Task: estimate the r2SCAN ΔSCF result for a Te–As defect pair (TeAs–AsGa) in ZB gallium monoarsenide (charge +1, atom: As with 3 As at 2.46 Å and 3 Ga at 3.08 Å, part of the defect) (remark: such values missed their lab check; one k-point can split like atoms by about 0.3 eV).
Answer: As 3d BE shift vs. pristine crystal 1.09 eV, initial-state component of the arsenic 3d XPS chemical shift, referenced to the defect-free host 1.26 eV and final-state term of the As 3d CLS (referenced to the defect-free bulk) -0.17 eV

Q: What does r2SCAN give for a Sn–N defect pair (SnHf–NO) in baddeleyite-type hafnium dioxide (charge state +1, at the O site coordinated by 3 Hf at 2.04–2.14 Å)?
A: The net Bader charge of one oxygen atom located 2.1 Å from the centre of the defect is -0.92 e, the net Bader charge of one oxygen atom located 2.2 Å from the centre of the defect is -1.29 e, the net Bader charge of one oxygen atom located 2.3 Å from the centre of the defect is -1.30 e, the net Bader charge of one oxygen atom located 2.4 Å from the centre of the defect is -1.33 e, the net Bader charge of one oxygen atom located 2.6 Å from the centre of the defect is -1.33 e and the net Bader charge of one oxygen atom located 2.7 Å from the centre of the defect is -1.34 e.

Q: What does harmonic transition-state theory on r2SCAN+rVV10//rev-vdW-DF2 give for the reaction Mo(CH3NCH2)(N(CH3)2)3* → Mo(N(CH3)2)3* + CH3NCH2* on Si-terminated Mo5Si3(110) (remark: the same calculation in rev-vdW-DF2 missed its lab check on barriers; further bonds break past the saddle)?
A: The decadic logarithm of the forward rate coefficient in s⁻¹ at 200 °C is -0.1, the decadic logarithm of the forward rate coefficient in s⁻¹ at 300 °C is 2.2, the decadic logarithm of the forward rate coefficient in s⁻¹ at 400 °C is 3.8 and the log10 of the reverse rate constant in s⁻¹ at 300 °C, per site at unit coverages is -11.1.

Task: estimate the HSE06 ΔSCF result for an O atom (bonded to 1 C at 1.41 Å and 1 Si at 1.64 Å with an angle of 133°; bonded to the added C; 0.3 Å into the amorphous SiO2 from the interface) at C on Si's site (charge 0; 0.9 Å into the 4H-SiC from the interface) in a stack of SiO2/4H-SiC(11-20) system with nitrogen incorporation (remark: atoms' shifts narrowly missed their lab check; one small model of the interface).
Answer: core-level shift (CLS) of O 1s from its mean binding energy inside the pristine (defect-free) amorphous SiO2 -0.36 eV

Q: What does harmonic transition-state theory on optB88-vdW//rev-vdW-DF2 give for the reaction Ru(acac)2(CO)2* → Ru(acac)2(CO)* + CO* on Ru(0001) precovered with 3.8 NH per nm² (1.59 nm² cell, acac: acetylacetonate) (remark: the same calculation in rev-vdW-DF2 missed its lab check on clean surfaces' barriers; any barrier to entering the layer is left out; may be too fast, as any rise to the separated fragments isn't counted)?
A: The log10 of the reactive sticking probability at 300 °C, assuming no blocking by the layer is 0.0.

Q: What does rev-vdW-DF2 give for the bond scission of adsorbed BHI2 that gives BHI* and I* on molybdenum (111) (remark: this method missed its lab check; the saddle is mainly another motion than the bond's breaking; a reactant or product has no intact minimum; further bonds break past the saddle)?
A: The activation energy (E_a) relative to the adsorbed reactant state is 0.03 eV and the TS energy vs. gas-phase reactant is -1.21 eV.

Task: estimate the HSE06 result for Pt on Ti's site in rutile TiO2 (space group P42/mnm) (net spin 1 μB at charge +1 and 0 μB at charge 0) (remark: depends on the cell's size).
Answer: (0/+) donor level above the valence band 0.65 eV and (0/+) donor level below the conduction band 2.76 eV

Task: estimate the LAK on r2SCAN geometries result for CdTe (F-43m) with Na replacing 6.25% of the Cd atoms (9.0×10²⁰ cm⁻³) (ordered doping with neutral centers, lattice parameters constrained to undoped r2SCAN+rVV10 values, excluding spin-orbit coupling) (remark: the same calculation in HSE06 missed its lab check).
Answer: optical band gap widening 0.468 eV, m*_opt (holes) 0.715 m_e and unscreened Drude plasma energy 1.32 eV